DFT results

With r²SCAN+rVV10, we obtain for the cubic RuSi (110)/rhombohedral AgInO<sub>2</sub> (01-12) interface, fit 2 an interfacial work of separation of 2.18 J/m2, a shortest distance across the interface of 1.64 Å and an interface dipole barrier of 0.688 eV.

Calculations on TiO<sub>2</sub> (101) (rutile type) with a Pb (111) overlayer with r²SCAN+rVV10 (remark: this method failed a lab check: a work of adhesion's change between two substrates) yield an interfacial work of separation of 0.460 J/m2, a W<sub>adh</sub> (upper limit 2 × metal surface energy) of 0.459 J/m2 and a wetting angle θ of 90.7 °.

With r²SCAN+rVV10, we obtain for the cubic LaAlO<sub>3</sub> (110)/cubic ZrO<sub>2</sub> (110) interface an interfacial work of separation of 1.97 J/m2, a shortest distance across the interface of 2.10 Å and an interface dipole barrier of 0.579 eV.

Calculations on R3m NiS(02-21) on F-43m InSb(110) with r²SCAN+rVV10 (remark: this method failed a lab check: work of separation) yield an interfacial work of separation of 0.711 J/m2.

With r²SCAN+rVV10, we obtain for the cubic NaCl (100)/cubic SrN<sub>2</sub>O<sub>6</sub> (100) interface an interfacial work of separation of 0.184 J/m2, a shortest distance across the interface of 2.57 Å and an interface dipole barrier of 0.210 eV.

With r²SCAN+rVV10, we obtain for the hexagonal Co (10-11)/orthorhombic Ca<sub>2</sub>Si (100) interface (remark: this method failed a lab check: work of separation) an interfacial work of separation of 2.13 J/m2.

With r²SCAN+rVV10, we obtain for the orthorhombic Ta<sub>3</sub>N<sub>5</sub> (110)/cubic K<sub>3</sub>OI (100) interface an interfacial work of separation of 2.06 J/m2, a shortest distance across the interface of 1.95 Å and an interface dipole barrier of 3.99 eV.

With r²SCAN+rVV10, we obtain for the rhombohedral NaTmS<sub>2</sub> (10-14)/trigonal Ba<sub>3</sub>MgNb<sub>2</sub>O<sub>9</sub> (01-11) interface an interfacial work of separation of 1.55 J/m2, a shortest distance across the interface of 2.39 Å and an interface dipole barrier of 0.540 eV.

With r²SCAN+rVV10, we obtain for the orthorhombic CrSBr (001)/tetragonal AlInAs<sub>2</sub> (112) [zincblende (110)] interface an interfacial work of separation of 0.183 J/m2, a shortest distance across the interface of 3.72 Å and an interface dipole barrier of 0.187 eV.

With r²SCAN+rVV10, we obtain for the cubic Ta (100)/cubic La (100) interface an interfacial work of separation of 2.43 J/m2, a shortest distance across the interface of 2.97 Å and a work function difference (Ta minus La) of 1.03 eV.

With r²SCAN+rVV10, we obtain for Pm-3m TmTl(110) on Pnma GeS(001) (remark: this method failed a lab check: work of separation) an interfacial work of separation of 1.42 J/m2.

Calculations on the orthorhombic AgCuS (100)/cubic Ge (111) interface, fit 2 with r²SCAN+rVV10 yield an interfacial work of separation of 1.29 J/m2, a shortest distance across the interface of 2.33 Å and an interface dipole barrier of -0.366 eV.

Calculations on the cubic ScAl<sub>3</sub> (100)/tetragonal HfSiO<sub>4</sub> (110) interface with r²SCAN+rVV10 (remark: this method failed a lab check: work of separation) yield an interfacial work of separation of 1.20 J/m2.

Calculations on P4/mmm SrNb4O6(001) on P-6m2 WC(10-10) with r²SCAN+rVV10 yield an interfacial work of separation of 2.78 J/m2, a shortest distance across the interface of 2.27 Å and a work function difference (SrNb<sub>4</sub>O<sub>6</sub> minus WC) of -2.67 eV.

With r²SCAN+rVV10, we obtain for the trigonal TiTe<sub>2</sub> (0001)/rhombohedral Bi<sub>2</sub>Te<sub>3</sub> (0001) interface (remark: this method failed a lab check: work of separation) an interfacial work of separation of 0.253 J/m2.

With r²SCAN+rVV10, we obtain for I41/amd HfSiO4(100) on Fm-3m Na2O(111) an interfacial work of separation of 0.828 J/m2, a shortest distance across the interface of 1.88 Å and an interface dipole barrier of 2.92 eV.